Computed values

At the r²SCAN-D4//ωB97X-D3(BJ) level, the gas-phase dissociation SiH2(thf) → SiH2 + THF (thf: tetrahydrofuran) (remark: not checked against measurements) shows a bond dissociation energy at 0 K of 1.03 eV.
According to ωB97X-D3(BJ), the transition state of the gas-phase protolysis Ru(dmpd)2 + HCl → Ru(dmpd)Cl + Hdmpd (singlet path, step 2 of 2; Hdmpd: 2,4-dimethyl-1,3-pentadiene, dmpd: 2,4-dimethylpentadienyl) has a ruthenium–carbon distance for the bond that the reaction cleaves of 2.19 Å, a MBO(Ru–C) for the bond broken during the reaction of 2.09, a hydrogen–chlorine distance for the bond that the reaction cleaves of 2.23 Å, a MBO(H–Cl) for the bond broken during the reaction of 0.14, a Ru–Cl separation for the bond created by the reaction of 3.29 Å and a Mayer bond index of the Ru-Cl bond that the reaction creates of 0.22.
At the r²SCAN-D4//ωB97X-D3(BJ) level, the product complex of the gas-phase ligand exchange SiH(N(CH3)2)3 + Al(CH3)3 → Si(CH3)(N(CH3)2)3 + AlH(CH3)2 (singlet spin state) (remark: not checked against measurements) shows a ΔH(298 K) relative to separated reactants of -93.5 kJ mol⁻¹.
At the PBEsol on r²SCAN+rVV10 geometries level, a freestanding (100)-oriented tetragonal HfO2 (P42/nmc) thin film with a thickness of 8 cation layers (indexed with a = 3.6 Å, b = 3.6 Å, c = 5.2 Å, coverage of 1 H2O per 37 Å² on each surface) (remark: not checked against measurements; it may have no barrier to the lower form; only metastable) shows an E_rel w.r.t. monoclinic P21/c bulk and H2O(g) at 0 K of 324.7 meV per cation.
At the rev-vdW-DF2 level, solid Ti(C13H21)Cl3 (C13H21 has SMILES CCCC[c-]1c(C)c(C)c(C)c1C) (molecular lattice, primitive orthorhombic, sp. gr. Pbca, Z = 8) shows an average Ti-Cl bond distance of 2.250 Å, an average Ti-C bond distance of 2.359 Å, a shortest Cl···H contact between neighbouring molecules of 2.69 Å, a shortest Cl···C contact between neighbouring molecules of 3.41 Å, a shortest intermolecular H···H distance of 2.28 Å and a shortest Ti···C contact between neighbouring molecules of 4.38 Å.
At the r²SCAN-D4/SMD//B3LYP-D4 level, the Ga–P bond-breaking reaction of the GaP model cluster Ga(OH)2(H2O)-PH2 with AcOH in water (3 extra explicit H2O, [etchant] = 1 M, incoming ligand coordinates to the metal first) (remark: this method missed its lab check; the metal has fewer neighbors than in many solids, so may react far more easily than its film; the metal may hold too few waters; ωB97M-V's barriers on metals are below measured ones) shows a Δ‡G at 25 °C (greatest increase from the reactants or any preceding local minimum) of 56.5 kJ mol⁻¹ and a log₁₀(k_TST/s⁻¹) per bond (25 °C, [etchant] = 1 M) of 2.9.
At the HSE06 ΔSCF on r²SCAN+rVV10 geometries level, a C atom (in a molecule with no bond to the surface; bonded to 2 O and C) of intact adsorbed CF3COOH on (101) face of alpha-cristobalite SiO2 carrying 4.9 hydroxyls per square nanometre as single silanols (surface coverage 0.61 nm⁻²) (remark: not checked against measurements; less sure, as electrons probably drifted into a level that the hole pulls down) shows a C 1s XPS chemical shift referenced to the C atom bonded to C and 2 O in the free CF3COOH molecule of -0.50 eV.
According to scalar-relativistic r²SCAN, an isolated pair of neutral Cu and Hf atoms (lowest electronic state found, relative to the separate atoms) (remark: not checked against measurements) has a two-body interaction energy at 0.8 Å separation of 401.9 eV and a two-body interaction energy at 0.9 Å separation of 234.2 eV.
According to HSE06 on r²SCAN+rVV10 geometries, layered hexagonal (held flat) GaN with Ca on 16.7% of the cation sites and Ta on 8.33% of the cation sites (stress-free, one quasi-random Ga36Ca8Ta4N48 cell) (remark: this method missed its lab check) has a computed band gap (counting any defect levels) of 2.3 eV.
According to HSE06-D3(BJ)//r²SCAN+rVV10, the etch step (*Si)2(*SiH)CF + HF(g) → (*Si)2CHF + *SiHF (HF breaking the C-Si dimer bond; C in place of the reacting Si atom) on Si(100)-2×1 with the dangling bond of every dimer atom saturated by one H (1.18 nm² surface cell) (remark: r2SCAN+rVV10 missed its lab check on barriers) has a barrier height ΔE‡ above the adsorbed pre-reaction complex of 1.75 eV, a ΔE‡ measured from the separated reactants of 1.50 eV and an Ea,rev of 3.60 eV.
At the r²SCAN level, Al2O3 (space group R-3c) (corundum-type structure, in uniaxial strain normal to (10-10), lateral lattice held) shows an elastic strain energy per atom under a tensile strain of 1.2% of 1.9 meV per atom, an elastic strain energy per atom under a tensile strain of 3% of 11.2 meV per atom, an elastic strain energy per atom under a tensile strain of 6% of 42.2 meV per atom, an elastic strain energy per atom under a tensile strain of 9% of 88.5 meV per atom, an elastic strain energy per atom under a tensile strain of 12% of 145.5 meV per atom and an elastic strain energy per atom under a tensile strain of 13.4% of 173.5 meV per atom.
According to optB88-vdW//rev-vdW-DF2, the reaction Rh(acac)* → Rh* + acac* on Rh(211) (acac: acetylacetonate) (remark: the same calculation in rev-vdW-DF2 missed its lab check) has an ETS − EIS, with the adsorbed reactant as initial state of 0.52 eV.
According to RPBE on r²SCAN+rVV10 geometries, the short-circuited ZrB2/wz-Al0.67Sc0.33N/ZrB2 heterostructure (B-terminated electrodes, all layers (0001)-oriented) (thickness 8 cation layers, zigzag-chain ordering of the minority cation, ZrB2 in the AlB2 structure strained to the film's in-plane lattice, single domain, abrupt interfaces) (remark: the same calculation in HSE06 missed its lab check) has an electron barrier Φe at the interface with negative bound polarization charge of 1.10 eV, an n-type Schottky barrier with polarisation pointing towards the interface of 2.14 eV, a hole barrier height for polarization directed away from the interface of 2.07 eV and a hole barrier height for polarization directed toward the interface of 1.03 eV.
At the LAK ΔSCF on r²SCAN geometries level, an O atom (neighbours Zn at 1.89 Å (which has 4 O), Zn at 2.03 Å (4 O), Zn at 2.04 Å (3 O), In at 2.45 Å (6 O); 2.59 Å from the defect) at an O vacancy (charge 0; the missing O was bonded to 1 In and 3 Zn; nearest metals Zn at 1.6 Å, Zn at 1.8 Å, In at 1.9 Å, Zn at 2.5 Å and Ga at 3.3 Å) in a-InGaZnO4 (remark: not checked against measurements; a learned potential made the glass) shows an O 1s core-level binding energy shift relative to the O average in the defect-free film of -0.52 eV.
At the RPBE ΔSCF on r²SCAN+rVV10 geometries level, a Cl atom (bonded to Mo, and to 2 Cu of the surface; one of 2 alike) of intact adsorbed MoCl5 on bare Cu(111) (coverage 1.14 per nm²) (remark: its lab check passed, but had no case like this; may include a change of magnetic state) shows a Cl 2p3/2 BE (vs. EF, one-point calibration to experiment) of 198.52 eV.
At the one-shot HSE06 on r²SCAN+rVV10 orbitals and geometries level, a free-standing (101) film of 4 cation layers cut from anatase (I41/amd) TiO2 (2×1 cell, with 2 × (O replaced by NH) on each face per 39 Å² cell) (remark: not checked against measurements; these methods wrongly put other TiO2 phases below rutile) shows an energy relative to the bulk rutile (P42/mnm) phase and free NH3 and H2O at 0 K of 300.0 meV per cation and an excess energy of the underlying bulk polymorph over bulk rutile (P42/mnm) of -90.5 meV per cation.